SbP₃O₉ (space group No. 9) by r2SCAN → largest linear electro-optic coefficient 6.23 pm/V, max. electro-optic FOM (n³r) 28.1 pm/V, maximum n³r/ε with ε along the applied field 2.87 pm/V
orthorhombic Bi₂SiO₅ (space group No. 36) by r2SCAN → largest linear electro-optic coefficient 10.6 pm/V, max. electro-optic FOM (n³r) 110 pm/V, maximum n³r/ε with ε along the applied field 2.60 pm/V
RuSi₄P₄ (space group No. 1) by r2SCAN → largest linear electro-optic coefficient 0.87 pm/V, max. electro-optic FOM (n³r) 42.5 pm/V, maximum n³r/ε with ε along the applied field 2.75 pm/V
BaSrCa₂Sb₂O (space group No. 107) by r2SCAN and r2SCAN+rVV10 → largest linear electro-optic coefficient 2.92 pm/V, max. electro-optic FOM (n³r) 66.0 pm/V, maximum n³r/ε with ε along the applied field 3.98 pm/V
ordered Mg₀.₅Cd₀.₅S (space group No. 122) by r2SCAN → largest linear electro-optic coefficient 2.04 pm/V, max. electro-optic FOM (n³r) 19.5 pm/V, maximum n³r/ε with ε along the applied field 2.60 pm/V
Te₂SO₄F₆ (space group No. 19) by r2SCAN → largest linear electro-optic coefficient 2.36 pm/V, max. electro-optic FOM (n³r) 10.8 pm/V, maximum n³r/ε with ε along the applied field 1.87 pm/V
InS (space group No. 160) by r2SCAN and r2SCAN+rVV10 → largest linear electro-optic coefficient 2.68 pm/V, max. electro-optic FOM (n³r) 43.9 pm/V, maximum n³r/ε with ε along the applied field 4.47 pm/V
Li7TaO6 (space group R3) by r2SCAN → largest linear electro-optic coefficient 0.97 pm/V, max. electro-optic FOM (n³r) 5.55 pm/V, maximum n³r/ε with ε along the applied field 0.49 pm/V
ordered ZnGe₀.₅Si₀.₅P₂ (space group No. 82) by r2SCAN → largest linear electro-optic coefficient 2.85 pm/V, max. electro-optic FOM (n³r) 90.6 pm/V, maximum n³r/ε with ε along the applied field 7.72 pm/V
CaBiO3 (space group R3) by r2SCAN → largest linear electro-optic coefficient 10.4 pm/V, max. electro-optic FOM (n³r) 155 pm/V, maximum n³r/ε with ε along the applied field 7.11 pm/V
Bi2W2O9 (space group Pbcn) by r2SCAN → largest linear electro-optic coefficient 0.00 pm/V, max. electro-optic FOM (n³r) 0.00 pm/V, maximum n³r/ε with ε along the applied field 0.00 pm/V
ZnGa₂S₄ (space group No. 111) by r2SCAN → largest linear electro-optic coefficient 2.28 pm/V, max. electro-optic FOM (n³r) 29.9 pm/V, maximum n³r/ε with ε along the applied field 3.38 pm/V
BaSrMgAs₂ (space group No. 36) by r2SCAN and r2SCAN+rVV10 → largest linear electro-optic coefficient 3.27 pm/V, max. electro-optic FOM (n³r) 71.0 pm/V, maximum n³r/ε with ε along the applied field 4.82 pm/V
alpha-Na₃PS₄ by r2SCAN → largest linear electro-optic coefficient 2.62 pm/V, max. electro-optic FOM (n³r) 19.9 pm/V, maximum n³r/ε with ε along the applied field 2.22 pm/V
Ag2CuTaTe4 (space group P-42m) by r2SCAN and r2SCAN+rVV10 → largest linear electro-optic coefficient 0.60 pm/V, max. electro-optic FOM (n³r) 11.4 pm/V, maximum n³r/ε with ε along the applied field 1.36 pm/V
α-Ge₃N₄ by r2SCAN → largest linear electro-optic coefficient 0.54 pm/V, max. electro-optic FOM (n³r) 5.62 pm/V, maximum n³r/ε with ε along the applied field 0.61 pm/V